Simulation summary

Ba2PdAl (space group R3m) by r²SCAN+rVV10 -> shortest Pd–Al distance 2.58 angstrom, shortest Ba–Al distance 3.43 angstrom, shortest Ba–Pd distance 3.44 angstrom
high-pressure clinoenstatite (magnesium metasilicate), F-on-O substitution, site 8f at 0.12 0.27 0.13, in the growth that favours it most by r²SCAN with HSE06 band edges -> formation energy in the +1 charge state with the Fermi level at the valence band maximum -2.68 eV, formation energy in the -1 charge state with the Fermi level at the valence band maximum 7.98 eV
SrV3O8 (space group C2/m, #12) by r²SCAN+U -> enthalpy of formation -2.6 eV/atom
MgZn3S4 (space group I-42m, #121), N-on-S substitution by r²SCAN with HSE06 band edges (remark: further charges may be stable) -> number of singly occupied orbitals in the 0 charge state 1, number of singly occupied orbitals in the -1 charge state 0.00
α-quartz germanium dioxide (space group P3121, #152), Si-on-Ge substitution adjacent to an Y-on-Ge substitution by HSE06 (remark: Si_Ge–Y_Ge can rearrange into a lower defect; the host may rearrange around Si_Ge–Y_Ge(+2); shallow levels aren't counted) -> upper limit of the stable charge-state range 2 e
CaCuAs (space group P63/mmc, #194), Tb-on-Ca substitution, in the growth that favours it most by r²SCAN with HSE06 band edges -> formation energy in the +1 charge state with the Fermi level at the valence band maximum 0.80 eV, formation energy in the 0 charge state with the Fermi level at the valence band maximum 1.19 eV
YAlTeO6 (space group P-31c, #163), Te-site vacancy, in the growth that favours it most by r²SCAN with HSE06 band edges -> formation energy in the -5 charge state with the Fermi level at the valence band maximum 26.53 eV, formation energy in the -6 charge state with the Fermi level at the valence band maximum 31.62 eV
HfZrO4 (HZO) (space group P21, #4), Mg-on-Zr substitution, in the growth that favours it most by r²SCAN with HSE06 band edges (remark: further charges may be stable) -> energy of defect formation with the Fermi level at the gap centre -0.20 eV
TbO(OH) (terbium oxyhydroxide) (space group P21/m, #11), (100)-oriented surface, H termination above 2 O, from the bulk band edges by r2SCAN (remark: 4f levels left out) -> E_vac − E_VBM 5.3 eV
MgBe2S3 (space group Cc, #9), Ho-on-Mg substitution by r²SCAN with HSE06 band edges (remark: further charges may be stable) -> emission linewidth at 300 K for hole capture by the 0 charge state 0.44 eV
β-gallium oxide, Ca_i migration, doubly positive by r2SCAN -> migration energy (Em) parallel to [0 1 0] 0.65 eV, upper-bound migration energy Em parallel to the (2 0 -1) plane 1.57 eV, upper limit of the migration energy for three-dimensional diffusion 1.87 eV
Sr2Bi2O2Se3 (space group C2/m), Eu on Bi's site, in the growth that favours it most by r²SCAN with HSE06 band edges -> energy of defect formation with the Fermi level at the gap centre 0.52 eV
TbPO4 (space group I41/amd), O vacancy by r²SCAN with HSE06 band edges (remark: further charges may be stable) -> zero-phonon transition energy for electron capture by the q = +2 defect 4.90 eV, Franck–Condon shift for electron capture at charge +2 3.07 eV, mean phonon energy of the q → q − 1 electron-capture transition with q = +2 26 meV, lower bound on the Huang–Rhys factor S for electron capture in charge state +2 119.4, classical NMP barrier (e⁻ capture, initial charge state +2) 0.27 eV, luminescence band maximum for radiative capture of an electron by the defect with charge +2 1.83 eV
CaMg2Ag2Sn2(0001) (space group R-3m, #166), a half layer of Ca termination above Sn by r2SCAN -> surface energy γ 0.7 J/m²
Ce3TiSb5(10-10) (space group P63/mcm, #193), Ce termination above Sb by r²SCAN+rVV10 -> tensile surface stress τ averaged over in-plane directions 0.5 N/m
BaAl2Te4 (space group P4/nbm, #125), I-on-Te substitution, in the growth that favours it most by r²SCAN+rVV10 with HSE06 band edges (remark: further charges may be stable) -> formation energy in the +1 charge state with the Fermi level at the valence band maximum -0.56 eV, formation energy in the -1 charge state with the Fermi level at the valence band maximum 4.13 eV
BaSO4 (space group Pnma), Sm on Ba's site by HSE06 (remark: 4f levels left out) -> (1+/1-) level relative to the valence band maximum 5.08 eV, (1+/1-) level's depth below the conduction band minimum 3.04 eV, (1-/3-) level relative to the valence band maximum 6.04 eV, (1-/3-) level's depth below the conduction band minimum 2.08 eV
CuAuSe4 (space group P21/m), self-trapped electron by r2SCAN (remark: no self-trapped carrier was found) -> stabilisation energy of the self-trapped state 0.00 eV
zavaritskite (bismuth oxyfluoride), (101)-oriented surface, Bi termination above O, from the bulk band edges by r2SCAN -> electron affinity 1.8 eV
K2Ag4S3 (space group C2/m, #12), Cl-on-S substitution, site 4i at 0.35 0 0.46 by r²SCAN with HSE06 band edges -> (1+/0) level relative to the valence band maximum 0.86 eV, (1+/0) level's depth below the conduction band minimum 0.02 eV
B4 zinc oxide, In-on-Zn substitution adjacent to a Zn-site vacancy by HSE06 (remark: shallow levels aren't counted) -> upper limit of the stable charge-state range 1 e, lowest charge at which the defect is stable -1 e
LiNbO3-type magnesium titanate (space group R3c, #161), antisite Ti on the Mg sublattice, in the growth that favours it most by r²SCAN with HSE06 band edges -> energy of defect formation with the Fermi level at the gap centre -2.45 eV
stannite Cu2HgSnSe4 (space group I-42m, #121), dilute Si impurity by r2SCAN (remark: it replaces Sn) -> heat of solution ΔH_sol at the solubility limit 0.14 eV, solute misfit volume -16.9 Å³ per solute atom
Cu2GeS3 (copper germanium sulfide) (space group Imm2, #44), H interstitial by r²SCAN with HSE06 band edges (remark: further charges may be stable) -> (1+/1-) level relative to the valence band maximum 0.60 eV, (1+/1-) level's depth below the conduction band minimum 0.04 eV
β-BaZn2As2(101), a half layer of Ba termination above Zn by r2SCAN -> outward shift δz of outer Ba atoms with respect to mid-slab -0.39 angstrom
Sr3Si0.5Ge0.5O (space group Pnma, #62), configurationally random alloy by r²SCAN+rVV10 -> enthalpy of formation -1.6 eV/atom
HgZn2S3 (space group Fdd2, #43), Hg-site vacancy by r²SCAN with HSE06 band edges -> number of singly occupied orbitals in the +4 charge state 0.00, number of singly occupied orbitals in the +2 charge state 0.00, number of singly occupied orbitals in the 0 charge state 0.00, number of singly occupied orbitals in the -1 charge state 1, number of singly occupied orbitals in the -2 charge state 0.00
BiNi2Se2 (space group P63/mmc, #194) by r²SCAN+rVV10 -> relaxation strain of the exfoliated layer -0.3 %, interlayer spacing in the crystal 7.60 angstrom, shortest interatomic distance between layers 3.50 angstrom
anatase TiO2 (space group I41/amd), interstitial Ti, in the growth that favours it most by r²SCAN with HSE06 band edges (remark: further charges may be stable) -> formation energy in the +4 charge state with the Fermi level at the valence band maximum -12.76 eV, formation energy in the +3 charge state with the Fermi level at the valence band maximum -9.48 eV
HfO2, C migration by the interstitial mechanism, polar orthorhombic, charge -2 by r2SCAN (remark: this method missed its lab check) -> energy barrier to migration along [0 0 1] 1.14 eV
Ca3ScAl8 (space group R3m), (10-11) surface, ending in Al over Ca, 3 Al and Sc by r2SCAN -> work function 3.5 eV
LaAgIn5(001) (space group P4/mmm, #123), LaIn termination above 2 In and, on the other side, 2 In termination above Ag by r2SCAN -> average surface energy of the two slab faces 0.76 J/m², azimuthally averaged mean surface stress (tensile > 0) 1.3 N/m